First-principles data

We ran r²SCAN+rVV10 on a surface O atom (bonded to 3 Hf, and to Hf of the adsorbate; 1.2 Å below the adsorbate-free surface's top heavy atom) beside the adsorbed product of the step O-H* + Hf(NEt2)4 → O-Hf(NEt2)3* + HNEt2 on hydroxylated (-111) face of monoclinic-phase HfO2 bearing 2.3 terminal and 2.3 bridging OH groups per square nanometer (coverage 0.76 per nm²) (remark: the product may have lower forms) and found that its min. O-Hf bond distance is 2.19 Å, its longest O–Hf bond length is 2.28 Å and its distance from surface O to the bonded Hf atom of the adsorbate is 2.24 Å.